Y-Co-Sn compound Y3Co2Sn7 (space group Cmmm) by DFT-r2SCAN => bulk resistivity times mean free path along the axis where the product is largest 47.5 ×10⁻¹⁶ Ω m²
Mg-Ta-Ru compound MgTa3Ru4 (space group Pmmm) by DFT-r2SCAN => ε″ (interband, 0.5 eV) 40, ε″ (interband, 0.75 eV) 33, ε″ (interband, 1 eV) 27, ε″ (interband, 1.25 eV) 23, ε″ (interband, 1.5 eV) 22, ε″ (interband, 2 eV) 26
Sc6Se5S (space group C2/m) by DFT-r2SCAN => number of 3d electrons per scandium atom in filled states 2.0, Sc 3d-band center vs. E_F (occupied states) -3.13 eV, number of 4p electrons per selenium atom in filled states 4.8, Se 4p-band center vs. E_F (occupied states) -4.90 eV, number of 3p electrons per sulfur atom in filled states 4.5, S 3p-band center vs. E_F (occupied states) -6.04 eV
magnesium protactinium plutonium oxide (MgPaPuO6) (space group P-31c) by r²SCAN+U => number of 6d electrons per protactinium atom in filled states 1.5, centroid of the occupied Pa 6d PDOS (E_VBM = 0) -3.25 eV, number of 5f electrons per protactinium atom in filled states 1.4, centroid of the occupied Pa 5f PDOS (E_VBM = 0) -2.01 eV, number of 6d electrons per plutonium atom in filled states 1.5, centroid of the occupied Pu 6d PDOS (E_VBM = 0) -3.39 eV
terbium copper silicide (TbCuSi) (space group P6_3/mmc) by DFT-r2SCAN => formation energy from the elements -0.74 eV/atom
lithium cobalt manganese oxide (LiCoMnO4) (space group Imma) by DFT-HSE06 => calculated minimum vertical gap between the valence and conduction bands 3.51 eV
Sc-Mg-Ag compound ScMg6Ag (space group P-6m2) by DFT-r2SCAN => Fermi-level DOS projected onto Sc 3d orbitals (per eV per Sc atom) 1.52, Fermi-level DOS projected onto Ag 4d orbitals (per eV per Ag atom) 0.042
Ca-Mg-Ga compound Ca5Mg4Ga (space group P4/mmm) by DFT-r2SCAN => mean net atomic charge of Ca from Bader analysis 1.22 e, mean net atomic charge of Mg from Bader analysis -1.10 e, mean net atomic charge of Ga from Bader analysis -1.71 e
lanthanum scandium antimonide (LaScSb) (space group I4/mmm) by r²SCAN+rVV10 => La-site V_zz -2.00 ×10²¹ V/m², La quadrupolar asymmetry parameter η_Q 0.00, modulus of the lanthanum nuclear quadrupole coupling e²Qq/h 9.99 MHz, highest ν_NQR(La) 2.14 MHz, Sc-site V_zz -1.71 ×10²¹ V/m², Sc quadrupolar asymmetry parameter η_Q 0.37
Ru2Ir (space group C2/m) by DFT-r2SCAN => ε″ (interband, 3 eV) 31, ε″ (interband, 5 eV) 8.6
W-Rh-Ir compound W2Rh3Ir3 (space group Pm) by DFT-r2SCAN => real part of the dielectric constant at a wavelength of 633 nm 19, imaginary part of the relative permittivity at 633 nm 38
manganese scandium tantalum oxide (Mn2ScTaO6) (space group P2_1/c) by r²SCAN+U => dE_g/dP -10.0 meV/GPa, calculated volumetric deformation potential of the energy gap 1.81 eV, normalized volume derivative of the magnetic moment, (V/M)(dM/dV) 0.10, bulk modulus of elasticity 180 GPa
Y6SbAs2P3 (space group C2/m) by DFT-r2SCAN => formation energy from the elements -1.75 eV/atom
Ca-Zn-Al compound Ca2ZnAl7 (space group P-4m2) by DFT-r2SCAN => ε″ (interband, 0.5 eV) 36, ε″ (interband, 0.75 eV) 30, ε″ (interband, 1 eV) 23, ε″ (interband, 1.25 eV) 22, ε″ (interband, 1.5 eV) 22, ε″ (interband, 2 eV) 36
lithium strontium iodide (Li2SrI4) (space group C2/m) by r²SCAN+rVV10 => number of 5p electrons per iodine atom in filled states 5.7, centroid of the occupied I 5p PDOS (E_VBM = 0) -1.19 eV
VSbSe3 (space group Pnma) by r²SCAN+rVV10 shifted to the HSE06 gap => refractive index in the long-wavelength limit 3.63, high-frequency dielectric constant 13.2, refractive index n (λ = 589 nm) 3.95, Δn(λ → ∞) 0.230, optical birefringence at 589 nm 0.367, E_onset (direct absorption, α = 1/μm) 1.01 eV